Molybdenum substituting for scandium in Al7ScN8 in No. 8 (atomically ordered alloy) was studied in r2SCAN, where its nearest-neighbor Mo-N distance (charge state -1) equals 2.04 angstrom, its Mo off-site displacement, q = -1 equals 0.47 angstrom, its nearest-neighbor Mo-N distance (charge state -2) equals 2.12 angstrom and its Mo off-site displacement, q = -2 equals 0.34 angstrom.